Computed values

crystal & space group & case & theory & mean outward shift of the defect site's first shell of neighbours [Å] & largest shift of a host atom [Å] \\
\hline
monoclinic Ti$_3$NbGe$_5$Si$_3$ & #3 & $\mathrm{Va_{Ge}}^{0}$ defect (next to 8 Ge, 2 Nb, 1 Si and 3 Ti), supercell size: 36 atoms & r2SCAN & -0.062 & 0.228 \\